Simulation summary

At the RPBE level, Mn at the (10-11)[1-210] symmetric tilt grain boundary in hcp Ru (1.52 solute atoms per nm²) (remark: the same calculation in r2SCAN missed its lab check) shows a segregation energy at the most favorable segregation site, referenced to the lowest-energy bulk Ru site (negative means segregation is favorable) of -0.25 eV.